tetragonal KHF2, potassium-site strontium; r2SCAN with HSE06 band edges; (0/+) donor level above the valence band: 9.18 eV; (0/+) donor level below the conduction band: 0.22 eV
β-Si3N4 (space group #176), hafnium–silicon complex (Hf(Si)–Si(N)); PBE0 (remark: Hf_Si–Si_N(+4) may not be converged; Hf_Si–Si_N(+3) may not be converged); (3+/4+) transition level above the valence band: 0.86 eV